First-principles data

Q: What does PET-OMat-S (machine-learned potential) give for Sn2AuTe3 (Immm)?
A: The formation enthalpy is -0.17 eV atom⁻¹.

Task: estimate the LDA result for antiperovskite Na3SeH.
Answer: formation enthalpy -0.82 eV atom⁻¹

Q: What does GGA-PBEsol give for Sc2Sr4C (I4_1/amd)?
A: The formation enthalpy is 0.52 eV atom⁻¹.

Task: estimate the HSE result for Au2CdPbS3Te (Cm) (remark: doubtful: the cell's symmetry or starting geometry may have kept it from a lower structure).
Answer: formation enthalpy -0.15 eV atom⁻¹

Q: What does SOGGA give for Fe9Y2Lu (R-3m) (remark: doubtful: it includes the strain energy of another functional's geometry)?
A: The formation enthalpy is -0.06 eV atom⁻¹.

Q: What does LDA give for Sr2GeS3 (C2/c)?
A: The formation enthalpy is -1.62 eV atom⁻¹.

Q: What does WC give for Li2Mg2Sr3As4 (P-3m1) (remark: doubtful: it includes the strain energy of another functional's geometry)?
A: The formation enthalpy is -1.09 eV atom⁻¹.

Q: What does GGA-PBEsol give for Fe5Si (P-3m1)?
A: The formation enthalpy is -0.26 eV atom⁻¹.

Task: estimate the r²SCAN result for Mo4Cr7HfV2Ta2 (I-42m).
Answer: formation enthalpy 0.21 eV atom⁻¹

Q: What does BEEF-vdW give for WCs2OBr5 (I4mm) (remark: doubtful: it includes the strain energy of another functional's geometry)?
A: The formation enthalpy is -1.51 eV atom⁻¹.

Task: estimate the N12 result for Sn3In3Ag4 (P2/c) (remark: doubtful: it includes the strain energy of another functional's geometry).
Answer: formation enthalpy 0.04 eV atom⁻¹

Q: What does PET-OMat-S (machine-learned potential) give for Al5Mn3 (Cmmm)?
A: The formation enthalpy is -0.24 eV atom⁻¹.

Q: What does GGA-PBEsol give for Sn2CdSe2Te (I4/mmm)?
A: The formation enthalpy is -0.38 eV atom⁻¹.

Q: What does r2SCAN+rVV10 give for C6H8Cl2N2Ni (P2/c)?
A: The formation enthalpy is -0.28 eV atom⁻¹.

Task: estimate the r²SCAN result for Li2Ga2S3Te (C2).
Answer: formation enthalpy -1.07 eV atom⁻¹

Q: What does LAK give for GaCr4 (I4/m) (remark: doubtful: it includes the strain energy of another functional's geometry)?
A: The formation enthalpy is 0.45 eV atom⁻¹.